Calculated properties

Compound; System; Theory; Remark; Result
T-phase (P42/nmc) Hf0.5Zr0.5O2 (101) film with 6 layers of metal ions and vacuum on both sides; indexed on a 3.6 × 3.6 × 5.2 Å cell, Hf and Zr in alternate planes, bare, doped with 1 Ge for Hf per 45 Å² cell, dopants in the outermost cation layer; one-shot HSE06 on r2SCAN+rVV10 orbitals and geometries; "not checked against measurements; the k-mesh can miss a band edge"; "ionization potential (IP) at the face nearest the dopants 7.74 eV; ionization energy (IE) on the side opposite the dopants 7.78 eV; electron affinity (EA) at the face closest to the dopants 2.24 eV; electron affinity of the far surface 2.27 eV; calculated band gap (counting any surface states) 5.51 eV"
slab model of the monoclinic Hf0.5Zr0.5O2 (110) surface (P21/c, free-standing, 8 cation layers); Hf and Zr on alternate atomic planes, top and bottom surfaces each with 2 × (2 F in place of one O) per 38 Å² cell; r2SCAN+rVV10; "not checked against measurements; the k-mesh can miss a band edge"; "ionisation potential referenced to the higher of the two faces' vacuum levels 9.81 eV; IP (surface with the lower vacuum level) 9.74 eV; EEA on the high-vacuum-level side of the film 5.27 eV; electron affinity of the surface with the lower vacuum level 5.20 eV; calculated band gap (counting any surface states) 4.54 eV"
a free-standing (001) film of 8 cation layers cut from polar orthorhombic (Pca21) ZrO2; polar axis c, with 1 × (OH⁻ added on the positive face and H⁺ added on the negative face) per 27 Å² cell; r2SCAN+rVV10; "not checked against measurements; sensitive to the arrangement of H; the k-mesh can miss a band edge"; "IE (positive polar face) 6.57 eV; E_vac − E_VBM at the negative polar surface 6.44 eV; E_vac − E_CBM at the positive polar face 2.79 eV; χ (P⁻ surface) 2.66 eV; calculated band gap (counting any surface states) 3.78 eV"
T-phase (P42/nmc) HfO2 (112) film with 8 layers of metal ions and vacuum on both sides; Miller indices referred to a 3.6 × 3.6 × 5.2 Å cell, under -1.5% biaxial strain, clean surfaces; HSE06 on r2SCAN+rVV10 geometries; "this method missed its lab check; it may have no barrier to the lower form; only metastable; the k-mesh can miss a band edge"; E_vac − E_VBM(bulk) averaged over both surfaces 8.02 eV
free-standing (001)-cut slab of Pbca TiO2 (brookite) containing 6 layers of metal atoms; planes indexed in a 9.2 Å × 5.4 Å × 5.1 Å cell, peroxide-type O adatom coverage of 2 per 50 Å² cell on each face; one-shot HSE06 on r2SCAN+rVV10 orbitals and geometries; "not checked against measurements; the k-mesh can miss a band edge"; "ionisation potential referenced to the higher of the two faces' vacuum levels 7.61 eV; IP (surface with the lower vacuum level) 7.53 eV"